Crystal	Symmetry	Method	Result
K2Cu2PaSe4	C2/m	r2SCAN+rVV10	formation energy relative to the convex hull 7 meV atom⁻¹; cohesive energy per atom 4.28 eV per atom; crystallographic density Dx 5.60 g/cm3; E_form (SOC) -1.190 eV per atom
SrCo2Si	P63/mmc	r2SCAN	net magnetic moment μ 0.00 μB per atom
monoclinic Ir2Rh6Mo	C2/m, No. 12	r2SCAN	ε″ (interband, 0.5 eV) 267; ε″ (interband, 0.75 eV) 142; ε″ (interband, 1 eV) 91; ε″ (interband, 1.25 eV) 70; ε″ (interband, 1.5 eV) 59; ε″ (interband, 2 eV) 40
tetragonal FeV4Ge3	I4/mcm, No. 140	r2SCAN	iron site moment 2.79 μ_B
monoclinic NbTi4Te8	C2/m, No. 12	r2SCAN+rVV10	second-order elastic constant C11 71.6 GPa; second-order elastic constant C12 41.0 GPa; second-order elastic constant C13 36.0 GPa; second-order elastic constant C22 95.7 GPa; second-order elastic constant C23 25.0 GPa; second-order elastic constant C33 95.1 GPa
Ba2CuFe2F14	C2/c	r2SCAN+U	mean atomic volume 14.3 Å³/atom
monoclinic PdAg5Te6	C2/m, No. 12	r2SCAN+rVV10	σ_abs/V for a small spherical nanoparticle in water at λ = 400–700 nm 35 μm²/μm³; σ_abs/V for a small spherical nanoparticle in water at λ = 700–1350 nm 3.4 μm²/μm³
Ba2In7Si	P-4m2	r2SCAN	plasma frequency ωp 3.88 eV; square root of the mean-square Fermi velocity 8.06 ×10⁵ m/s; ρλ 28.8 ×10⁻¹⁶ Ω m²; lowest plasma frequency ωp 1.57 eV; largest intraband plasma frequency 4.63 eV; figure of merit ρλ along the optimal transport axis 20.9 ×10⁻¹⁶ Ω m²
Mg8RuAg2	C2/m	r2SCAN	average volume of magnesium atoms by Bader partitioning 7.8 Å3; average volume of ruthenium atoms by Bader partitioning 62.0 Å3; average volume of silver atoms by Bader partitioning 44.3 Å3
monoclinic W2VAlO8	P2/c, No. 13	HSE06	calculated bandgap 1.47 eV
rhombohedral Sc8CN3	R-3m, No. 166	r2SCAN	electron population outside the atomic regions per formula unit 2.64
rhombohedral ScHgCl3	R-3, No. 148	r2SCAN+rVV10	dNN(Sc–Cl) 2.48 Å; distance between nearest mercury atoms 3.64 Å
triclinic Na6Zn(SO4)4·2H2O	P-1, No. 2	r2SCAN	dNN(H–O) 0.98 Å; dNN(S–O) 1.47 Å; dNN(Zn–O) 2.02 Å; dNN(Na–O) 2.34 Å
orthorhombic VTl2BrCl5	Imm2, No. 44	r2SCAN+U+rVV10	electron effective mass for density of states calculations 3.1 m_e; effective density of states for electrons at room temperature 1.4e+20 cm⁻³; gap to the next-higher conduction band in the same spin channel 0.02 eV; mh 1.6 m_e; mdh* 2.1 m_e; effective density of states in the valence band at room temperature 7.9e+19 cm⁻³
monoclinic Cs2H2Te	C2/c, No. 15	r2SCAN+rVV10	hole mass 13° off [10−1] 2.6 m_e; m*h,b 3.2 m_e; hole mass 15° off [101] 3.5 m_e
monoclinic NpHF6	C2/m, No. 12	r2SCAN+rVV10 shifted to the HSE06 gap	n (λ = 589 nm, E at 30° to a) 1.52; n (E ∥ b, λ = 589 nm) 1.62; principal refractive index at 589 nm (axis inclined 23° to c) 1.64
K4Fe4(PO4)5	Cc	r2SCAN+U shifted to the HSE06 gap	refractive index in the long-wavelength limit 1.74; electronic contribution to the dielectric constant 3.03; RI at 589 nm 1.77; long-wavelength birefringence 0.025; optical birefringence at 589 nm 0.057; direct-transition absorption onset at α = 1 × 10⁴ cm⁻¹ 1.25 eV
NaNb6O15F	Amm2	r2SCAN	formation enthalpy -2.85 eV per atom
orthorhombic Pd6La2SbP	Pmmn, No. 59	r2SCAN	formation enthalpy -0.87 eV per atom
tetragonal InCo4Ti3	P4/mmm, No. 123	r2SCAN	plasma frequency ωp 3.01 eV; square root of the mean-square Fermi velocity 3.71 ×10⁵ m/s; ρλ 21.4 ×10⁻¹⁶ Ω m²; lowest plasma frequency ωp 2.57 eV; largest intraband plasma frequency 3.74 eV; figure of merit ρλ along the optimal transport axis 14.8 ×10⁻¹⁶ Ω m²
tetragonal Cu2LaRbF8	I422, No. 97	r2SCAN shifted to the HSE06 gap	direct-transition absorption onset at α = 1 × 10⁴ cm⁻¹ 5.55 eV; calculated absorption onset relative to the band gap 0.08 eV; direct-transition absorption onset at α = 10 × 10⁴ cm⁻¹ 5.61 eV; direct-transition absorption coefficient α(589 nm) 0.00 per μm; ideal solar cell efficiency η (thickness L = 0.5 μm, direct absorption) 0.0 %
tetragonal AlSc2	I4/mmm, No. 139	r2SCAN	average volume of scandium atoms by Bader partitioning 16.2 Å3; average volume of aluminum atoms by Bader partitioning 28.5 Å3
HgCdS2	P3m1	HSE06	calculated bandgap 1.18 eV
rhombohedral PaAc3K3S8	R-3m, No. 166	r2SCAN+rVV10	formation energy relative to the convex hull 50 meV atom⁻¹; cohesive energy per atom 5.17 eV per atom; crystallographic density Dx 4.46 g/cm3; E_form (SOC) -2.117 eV per atom